We ran r2SCAN meta-GGA on YbRuB4 [No. 55] and found that its enthalpy of formation is -0.62 eV per atom.

We ran r2SCAN+rVV10 shifted to the HSE06 gap on ZnIn2TeS3 [No. 10] and found that its calculated E_onset − Eg is 0.27 eV, its absorption threshold for vertical transitions at α = 10 μm⁻¹ is 2.99 eV, its optical absorption coefficient for vertical transitions at a wavelength of 589 nm is 1.5 per μm and its ideal solar cell efficiency for a 0.5 μm thick absorber with direct absorption only is 21.7 %.